First-principles data

At the r2SCAN+D4 level, F32H16N16O48ThXe15 (No. 8) shows a calculated band gap of 0.62 eV. According to HSE, TiTaN3 (Pnma) has a calculated band gap of 0.00 eV. According to DD-r2SCANH with spin-orbit coupling, BeO2Zn (No. 33) has a calculated band gap of 6.23 eV. According to r2SCAN+rVV10, CoTaO4 (C2/m) (no spin) has a calculated band gap of 1.18 eV.